Calculated properties

formula; case; functional; remark; result
Mo(CH₂CHCH₂)(CO)* → Mo(CH₂CHCH₂)* + CO* on Mo(321); -; harmonic transition-state theory on r2SCAN+rVV10//rev-vdW-DF2; "the same calculation in rev-vdW-DF2 missed its lab check on barriers; the saddle has no imaginary mode on a rigid slab"; "log10(k1/s⁻¹), forward step, T = 200 °C 3.2; log10(k1/s⁻¹), forward step, T = 300 °C 4.9; log10(k1/s⁻¹), forward step, T = 400 °C 6.0; log10 of the reverse rate constant in s⁻¹ at 300 °C, per site at unit coverages 8.7"
perovskite SrTiO3 with 4 Ca for Sr in 8 formula units; one quasi-random cell, (001) film clamped to the lattice of SrMoO3, space group Pm, pseudocubic axes a ≤ b; LDA; "not checked against measurements; the perovskite cell's tilts and polarity may come from its cation order; for one orientation of the dopants; the cell is polar, so this may be a frozen ferroelectric's response; omits the quantum motion that keeps real SrTiO3 non-polar; includes local shifts around the defects"; ionic polarisation (point-charge model, formal valences) 37.2 μC/cm²